Computed values

HSE06 predicts that a N interstitial defect (N_{i}) in alpha-Al2O3 (R-3c) (charge +2, spin 1/2, about C1 symmetry, nucleus: Al with 6 O at 1.81 to 2.03 Å, 2.55 Å from the atom with the most spin) (remark: a lower, rearranged state exists) has an aluminum-27 nuclear quadrupole coupling eQV_zz/h of 4.08 MHz, a η of 0.30, a Voronoi spin population of the atom of 0.007 electrons, a net s-electron spin within the atom's projector augmented-wave sphere of 0.003 electrons, an atomic p spin population ρ_p (PAW sphere) of 0.004 electrons and an integrated d spin density inside the atomic PAW sphere of 0.002 electrons.